- organosilica glass (SiCOH) with Si:CH3 = 3:2 (model composition Si27C18O45H54), reaction Si-O + HF → Si-F + H-O of one molecule with one Si-O bond, one bond selected for low ETS, r = 1.63 Å, θ(Si–O–Si) = 134°, nearest neighbors of attacked Si: 3 O and 1 C, of leaving O: 2 Si: rev-vdW-DF2 on r2SCAN+rVV10 geometries (remark: barely checked against measurements; the glass is a bond-switching model; probably about 0.2 eV too low, to judge by coupled cluster on molecules; the highest of 2 saddles) transition-state energy (relative to the free gas and the empty glass) 0.57 eV, activation barrier (from the molecule's lowest state beside the bond) 0.92 eV
- clean (111) surface of copper, reaction [C2H3O2]* + HfCl4 → Cl* + [C2H3O2]HfCl3* at a full inhibitor layer of acetic acid (bound by AcOH → C2H3O2* + ½ H2; 6.7 per nm²), 1.48 nm² supercell: optB88-vdW//r2SCAN+rVV10 (remark: not checked against measurements) transition-state energy (relative to the separated reactants) -0.44 eV, activation barrier (from the adsorbed state) 0.50 eV, reaction energy (from the separated reactants to the adsorbed products) -1.17 eV
- a-Si3N4 surface bearing 4.3 NH2 groups and 4.3 NH groups per nm², reaction [CHO2]* + MoCl5 → Cl* + [CHO2]MoCl4 at a full inhibitor layer of HCOOH (bound by HCOOH + NH2* → CHO2* + NH3; 4.3 per nm²), less one molecule per cell,, 1.16 nm² supercell: r2SCAN+rVV10 (remark: not checked against measurements; an unconfirmed saddle; its edge-sharing tetrahedra may be unusually reactive; one patch of a glass that a learned potential made; the slab has a lower form) transition-state energy (relative to the separated reactants) 0.51 eV, activation barrier (from the adsorbed state) 1.78 eV
- clean TiN(100), reaction [C5H7O2]* + Ru(EtCp)2 → EtCp* + [C5H7O2]Ru(EtCp)* (Ru(EtCp)2 = bis(ethylcyclopentadienyl)ruthenium) at a full inhibitor layer of acetylacetone (enol) (bound by Hacac → C5H7O2* + ½ H2; 3.4 per nm²), less one molecule per cell,, 1.78 nm² supercell: rev-vdW-DF2//r2SCAN+rVV10 (remark: not checked against measurements; a structure isn't fully relaxed; from a constrained structure, not a true saddle) transition-state energy (relative to the separated reactants) 4.36 eV